Calculated properties

compound & system & theory & remark & initial-state Ga 1s binding-energy shift (relative to its element's mean in the defect-free film) [eV] & initial-state Ga 1s binding-energy shift (relative to the same atom without the defect) [eV] \\
\hline
a-InGaO (In:Ga = 1:5) & Ga atom (bonded to 4 O; 2.32 Å from the defect) at interstitial H (charge -1; as H on metal; nearest metals Ga at 1.7 Å, In at 1.8 Å, Ga at 2.3 Å, In at 2.8 Å and Ga at 3.6 Å) & r²SCAN & not checked against measurements; a learned potential made the glass; usually not the lowest form at this charge; without the cell's charged background, about 0.2 eV higher per unit of positive charge; with the core hole its sign may differ & 0.34 & 0.08 \\
a-InGaZnO (In:Ga:Zn = 3:1:2) & Ga atom (bonded to 5 O; to 4 O without the defect; 2.88 Å from the defect) at interstitial H (charge -1; as a hydroxyl; nearest metals Zn at 2.4 Å, Zn at 2.5 Å, Ga at 2.9 Å, Ga at 3.2 Å and In at 3.3 Å) & r²SCAN & not checked against measurements; a learned potential made the glass; it may ionize in a larger cell; metals trap two of the electrons, and in HSE06 such forms are almost never as stable as charge +1; includes a lasting rearrangement of the glass; without the cell's charged background, about 0.2 eV higher per unit of positive charge; with the core hole its sign may differ & -0.66 & -0.46 \\
a-InGaZnO (In:Ga:Zn = 3:2:1) & Ga atom (neighbours O at 1.86, 1.88, 1.94 and 2.10 Å; H at 1.63 Å; nearest metal Zn at 3.12 Å; 1.63 Å from the defect) at an O vacancy holding one H (charge +1; as H on metal; the missing O was bonded to 1 In, 2 Ga and 1 Zn; nearest metals Ga at 1.8 Å, In at 2.0 Å, Ga at 2.6 Å, Zn at 3.1 Å and Ga at 3.2 Å) & r²SCAN & not checked against measurements; a learned potential made the glass; without the cell's charged background, about 0.2 eV higher per unit of positive charge; with the core hole its sign may differ & 0.21 & 0.14 \\
a-GaZnO (Ga:Zn = 1:1) & Ga atom (bonded to 5 O; to 4 O without the defect; 2.43 Å from the defect) at an O vacancy holding two H (charge +2; as one H on metal and a hydroxyl; the missing O was bonded to 2 Ga and 1 Zn; nearest metals Ga at 1.5 Å, Zn at 2.4 Å, Ga at 2.5 Å, Zn at 3.1 Å and Zn at 3.3 Å) & r²SCAN & not checked against measurements; a learned potential made the glass; without the cell's charged background, about 0.2 eV higher per unit of positive charge; with the core hole its sign may differ & 0.04 & 0.39 \\
amorphous In-Ga oxide (In:Ga = 2:1) & Ga atom (bonded to 5 O; to 4 O without the defect; 2.40 Å from the defect) at interstitial H (charge +1; as a hydroxyl; nearest metals Ga at 2.4 Å, In at 2.6 Å, Ga at 2.8 Å, Ga at 2.9 Å and In at 3.0 Å) & r²SCAN & not checked against measurements; a learned potential made the glass; without the cell's charged background, about 0.2 eV higher per unit of positive charge; with the core hole its sign may differ & 0.38 & 0.35 \\
a-GaZnO (Ga:Zn = 2:1) & Ga atom (bonded to 4 O; 2.50 Å from the defect) at interstitial H (charge -1; as H on metal; nearest metals Zn at 1.7 Å, Zn at 1.7 Å, Ga at 2.5 Å, Ga at 3.1 Å and Ga at 3.3 Å) & r²SCAN & not checked against measurements; a learned potential made the glass; usually not the lowest form at this charge; includes a lasting rearrangement of the glass; without the cell's charged background, about 0.2 eV higher per unit of positive charge; with the core hole its sign may differ & 0.38 & 0.29 \\
amorphous Ga-Zn oxide (Ga:Zn = 5:1) & Ga atom (bonded to 4 O; 3.44 Å from the defect) at interstitial H (charge -1; as a hydroxyl; nearest metals Zn at 2.2 Å, Ga at 2.6 Å, Ga at 2.7 Å, Ga at 2.8 Å and Ga at 2.9 Å) & r²SCAN & not checked against measurements; a learned potential made the glass; metals trap two of the electrons; includes a lasting rearrangement of the glass; without the cell's charged background, about 0.2 eV higher per unit of positive charge; with the core hole its sign may differ & 0.23 & 0.17 \\
a-GaZnO (Ga:Zn = 1:5) & Ga atom (bonded to 4 O; 3.08 Å from the defect) at an O vacancy (charge +2; the missing O was bonded to 1 Ga and 3 Zn; nearest metals Zn at 2.3 Å, Zn at 2.4 Å, Zn at 2.5 Å, Ga at 3.1 Å and Zn at 3.4 Å) & r²SCAN & not checked against measurements; a learned potential made the glass; includes a lasting rearrangement of the glass; without the cell's charged background, about 0.2 eV higher per unit of positive charge; with the core hole its sign may differ & 0.30 & 0.26 \\
a-InGaZnO (In:Ga:Zn = 1:3:2) & Ga atom (bonded to 4 O; 3.66 Å from the defect) at an O vacancy with one H 3.9 Å away (charge -1; as H on metal; the missing O was bonded to 1 Ga and 3 Zn; the metals nearest to the vacant site are Ga at 1.6 Å, Zn at 1.6 Å, Ga at 2.0 Å, Ga at 3.2 Å and Ga at 3.3 Å) & r²SCAN & not checked against measurements; a learned potential made the glass; it may ionize in a larger cell; metals trap two of the electrons, and in HSE06 such forms are almost never as stable as charge +1; without the cell's charged background, about 0.2 eV higher per unit of positive charge; with the core hole its sign may differ & 0.33 & 0.10 \\
a-InGaZnO (In:Ga:Zn = 2:3:1) & Ga atom (bonded to 5 O; 3.92 Å from the defect) at an O vacancy (charge 0; the missing O was bonded to 2 Ga and 1 Zn; nearest metals Ga at 1.6 Å, Ga at 1.7 Å, Zn at 2.7 Å, Ga at 3.4 Å and Zn at 3.5 Å) & r²SCAN & not checked against measurements; a learned potential made the glass; with the core hole its sign may differ & -0.48 & -0.02 \\
amorphous In-Ga-Zn oxide (In:Ga:Zn = 1:2:1) & Ga atom (bonded to 4 O; 3.52 Å from the defect) at an O vacancy (charge +2; the missing O was bonded to 1 In, 1 Ga and 2 Zn; nearest metals Ga at 2.5 Å, In at 2.6 Å, Zn at 2.6 Å, Zn at 3.4 Å and Ga at 3.5 Å) & r²SCAN & not checked against measurements; a learned potential made the glass; without the cell's charged background, about 0.2 eV higher per unit of positive charge; with the core hole its sign may differ & 0.03 & 0.21 \\
amorphous In-Ga oxide (In:Ga = 1:2) & Ga atom (with a share of the trapped electrons; neighbours O at 1.90, 1.93 and 1.94 Å; nearest metal Ga at 2.62 Å; 1.71 Å from the defect) at an O vacancy with one H 2.3 Å away (charge -1; as H on metal; the missing O was bonded to 1 In and 3 Ga; the metals nearest to the vacant site are Ga at 1.6 Å, Ga at 1.7 Å, Ga at 2.3 Å, In at 2.7 Å and Ga at 3.3 Å) & r²SCAN & not checked against measurements; a learned potential made the glass; metals trap two of the electrons, and in HSE06 such forms are almost never as stable as charge +1; without the cell's charged background, about 0.2 eV higher per unit of positive charge; with the core hole its sign may differ & 0.30 & 0.02 \\
a-InGaZnO (In:Ga:Zn = 1:4:1) & Ga atom (bonded to 5 O; to 4 O without the defect; 3.46 Å from the defect) at an O vacancy holding two H (charge 0; as two H on metals; the missing O was bonded to 1 In, 1 Ga and 1 Zn; nearest metals Ga at 1.7 Å, Zn at 2.1 Å, In at 2.3 Å, Ga at 3.3 Å and Ga at 3.7 Å) & r²SCAN & not checked against measurements; a learned potential made the glass; with the core hole its sign may differ & 0.19 & -0.05 \\
InGaZnO$_{4}$ in a low-density amorphous state at 5.24 g/cm³ & Ga atom (bonded to 4 O; 3.46 Å from the defect) at an O vacancy with one H 3.9 Å away (charge -1; as H on metal; the missing O was bonded to 2 In and 1 Ga; the metals nearest to the vacant site are In at 1.6 Å, In at 2.0 Å, In at 2.9 Å, In at 3.5 Å and Ga at 3.5 Å) & r²SCAN & not checked against measurements; a learned potential made the glass; metals trap two of the electrons, and in HSE06 such forms are almost never as stable as charge +1; without the cell's charged background, about 0.2 eV higher per unit of positive charge; with the core hole its sign may differ & -0.08 & -0.24 \\
Ga$_{2}$O$_{3}$ with an amorphous structure & Ga atom (with a share of the trapped electrons; neighbours O at 1.93, 1.96, 1.98 and 1.98 Å; nearest metal Ga at 2.53 Å; 1.55 Å from the defect) at an O vacancy (charge 0; the missing O was bonded to 3 Ga; nearest metals Ga at 1.4 Å, Ga at 1.5 Å, Ga at 2.3 Å, Ga at 3.3 Å and Ga at 3.3 Å) & r²SCAN & not checked against measurements; a learned potential made the glass; with the core hole its sign may differ & 0.07 & 0.11 \\
a-InGaZnO (In:Ga:Zn = 1:3:6) & Ga atom (bonded to 4 O; 3.11 Å from the defect) at an O vacancy (charge +2; the missing O was bonded to 1 Ga and 3 Zn; nearest metals Zn at 2.2 Å, Ga at 2.3 Å, Zn at 2.5 Å, Zn at 2.6 Å and Ga at 3.1 Å) & r²SCAN & not checked against measurements; a learned potential made the glass; includes a lasting rearrangement of the glass; without the cell's charged background, about 0.2 eV higher per unit of positive charge; with the core hole its sign may differ & 0.27 & -0.16 \\
a-InGaO (In:Ga = 1:1) & Ga atom (with a share of the trapped electrons; neighbours O at 1.88, 1.95 and 1.99 Å; nearest metal Ga at 2.55 Å; 1.69 Å from the defect) at an O vacancy (charge 0; the missing O was bonded to 1 In and 2 Ga; nearest metals Ga at 1.5 Å, Ga at 1.7 Å, In at 2.3 Å, In at 3.5 Å and In at 3.6 Å) & r²SCAN & not checked against measurements; a learned potential made the glass; with the core hole its sign may differ & -0.02 & -0.04 \\
a-InGaZnO (In:Ga:Zn = 3:1:1) & Ga atom (bonded to 4 O; 3.79 Å from the defect) at an O vacancy with one H 2.9 Å away (charge -1; as H on metal; the missing O was bonded to 2 In, 1 Ga and 1 Zn; the metals nearest to the vacant site are Ga at 1.4 Å, In at 2.0 Å, In at 2.2 Å, Zn at 2.4 Å and Ga at 3.2 Å) & r²SCAN & not checked against measurements; a learned potential made the glass; the structure isn't a minimum in HSE06; it may ionize in a larger cell; metals trap two of the electrons, and in HSE06 such forms are almost never as stable as charge +1; without the cell's charged background, about 0.2 eV higher per unit of positive charge; with the core hole its sign may differ & -0.28 & -0.14 \\